First-principles data

[r²SCAN+D3(BJ)+SOC] Sc4Zr5 [#139] (remark: doubtful: it includes the strain energy of another functional's geometry): formation energy per atom = 0.0 eV per atom
[r2SCAN] Sc3Zr3FeBi2 [#189]: formation energy per atom = -0.4 eV per atom
[PBEsol] HfFe4Ni [F-43m]: formation energy per atom = -0.1 eV per atom
[LDA] ZrV2Ga4 [I4/mmm] (remark: doubtful: it includes the strain energy of another functional's geometry): formation energy per atom = -0.5 eV per atom
[SCAN] Hf3C [#182]: formation energy per atom = -0.5 eV per atom
[SevenNet-l3i5 (machine-learned potential)] Ti3RePd10Cu2 [#47]: formation energy per atom = -0.3 eV per atom
[r2SCAN] BaY2Ag3 [#123]: formation energy per atom = -0.3 eV per atom
[r²SCAN+rVV10] Ni2Pt2Al3Si5 [#42] (remark: doubtful: it includes the strain energy of another functional's geometry): formation energy per atom = -0.6 eV per atom
[r2SCAN] MnIrCoGe [#216] (remark: doubtful: it includes the strain energy of another functional's geometry): formation energy per atom = -0.4 eV per atom
[optPBE-vdW] SrAuAs [#187] (remark: doubtful: it includes the strain energy of another functional's geometry): formation energy per atom = -1.0 eV per atom
[PBEsol] Sc5BiSb3Te [#63]: formation energy per atom = -1.0 eV per atom
[optB88-vdW] Y2Ir6B [#225] (remark: doubtful: it includes the strain energy of another functional's geometry): formation energy per atom = -0.7 eV per atom
[PBEsol] YIr3AlB [#194]: formation energy per atom = -0.5 eV per atom
[r2SCAN] Sr4AsP3F4 [#8]: formation energy per atom = -2.6 eV per atom
[PBEsol] ordered CuTe0.5Se1.5 [#9]: formation energy per atom = 0.0 eV per atom
[WC] In4GaAs5 [I-4] (remark: doubtful: it includes the strain energy of another functional's geometry): formation energy per atom = -0.2 eV per atom
[OFR2] ordered Hf2Mo0.5W0.5Si2 [#83]: formation energy per atom = -0.7 eV per atom
[PET-OMat-S (machine-learned potential)] Au5Ag4Zn4 [#87]: formation energy per atom = -0.1 eV per atom
[HSE06] Zr6AuAg [I4/mmm] (remark: doubtful: it includes the strain energy of another functional's geometry): formation energy per atom = -0.2 eV per atom
[SevenNet-0 (machine-learned potential)] V2WRh [P4/mmm]: formation energy per atom = -0.3 eV per atom
[PET-OMat-S (machine-learned potential)] MnFe5PdNi3 [#99]: formation energy per atom = 0.0 eV per atom
[r2SCAN] Hf2Si [P-62m]: formation energy per atom = -0.7 eV per atom [observed: Hf2Si (I4/mcm): formation enthalpy -190 kJ/mol, or -0.65 eV/atom (298 K)]
[r²SCAN+SOC] SnSi4Ge4C [#8] (remark: doubtful: it includes the strain energy of another functional's geometry): formation energy per atom = 0.2 eV per atom
[HSE06] Hf5PtZn4 [#123] (remark: doubtful: it includes the strain energy of another functional's geometry): formation energy per atom = -0.3 eV per atom